Calculated properties

Task: estimate the PET-OMat-S (machine-learned potential) result for CaPb$_9$Co$_2$ [P6/mmm].
Answer: formation energy 0.15 eV per atom

Q: What does GGA-PBE give for Pt2In3Ga [P-4m2] (at 3 GPa)?
A: The lattice constant a is 4.445 Å, the lattice constant c is 6.329 Å, the density is 10.68 g/cm³, the mean distance to the nearest neighbour is 2.714 Å, the shortest distance from Pt to its first shell of neighbours is 2.683 Å and the longest distance from Pt to its first shell of neighbours is 2.775 Å.

Task: estimate the LDA result for CdSn$_5$Se$_6$ [Cmm2] (-0.5% [010] uniaxial strain).
Answer: density of states within about 0.4 eV of the Fermi level 0.186 states/eV per atom

Task: estimate the GGA-PBEsol result for BaPbTi$_2$O$_6$ [I4mm] (+1.6% biaxial strain parallel to (001), zero out-of-plane strain) (remark: doubtful).
Answer: electron effective mass 0.71 electron masses

Q: What does PET-OMat-S (machine-learned potential) give for TiNbRu$_4$Al$_2$ [R$\bar{3}$m] (+1% biaxial strain parallel to (0001), zero out-of-plane strain)?
A: The energy relative to the unstrained cell is 4.274 meV/atom and the mean in-plane stress, positive in tension is 4.629 GPa.

Q: What does PET-OMat-S (machine-learned potential) give for Mo$_3$Ag [Pm$\bar{3}$m] (remark: without LO-TO splitting)?
A: The highest zone-center phonon is 220 cm⁻¹.

Task: estimate the GGA-PBEsol result for hexagonal Mg$_2$Ni [P6$_2$22] (+1% biaxial strain parallel to (11$\bar{2}$0), zero out-of-plane strain).
Answer: density of states within about 0.4 eV of the Fermi level 0.506 states/eV per atom, energy relative to the unstrained cell 1.672 meV/atom and mean in-plane stress, positive in tension 1.632 GPa

Task: estimate the PBE+D3 result for In$_2$Ga$_2$Sb$_3$P [R3m].
Answer: volume 30.4 Å³ per atom

Q: What does GGA-PBE give for Sn$_3$Pb$_3$Si$_2$ [Pmm2] (at 0.5 GPa)?
A: The density of states within about 0.2 eV of the Fermi level is 0.178 states/eV per atom.

Q: What does r2SCAN+rVV10 give for a sheet of zirconium disulfide (uniaxial strain of +4% parallel to the shortest primitive vector)?
A: The electron affinity is 5.19 eV.

Q: What does LDA give for HfZr$_6$CN$_6$ [Cm] (ε$_{biax}$ = -0.75% in the (100) plane)?
A: The volume is 11.6 Å³ per atom.

Task: estimate the PET-OMat-S (machine-learned potential) result for Ga5PAs4 [R3m].
Answer: elastic Debye temperature 331.3 K

Q: What does PBE+D3(BJ) give for MoWS2Te2 [P-6m2] (-1.5% biaxial strain in the (0001) plane)?
A: The lowest optical phonon at the zone centre (negative if imaginary) is 30.64 cm⁻¹.

Q: What does LDA give for SrRuO3 [I4/mcm]?
A: The magnetic moment is 0.29 μB per atom.
As measured, SrRuO3 (orthorhombic perovskite, Pnma) has a saturation moment per atom of 0.28 μB.

Task: estimate the LDA (VWN) result for MnFePt$_2$ [I$\bar{4}$m2] (-1.5% [001] uniaxial strain).
Answer: magnetic moment 0.12 μB per atom

Q: What does RPBE give for Sc2HfSiO7 [Cm] (remark: doubtful: it includes the strain energy of another functional's geometry)?
A: The formation energy is -3.08 eV per atom.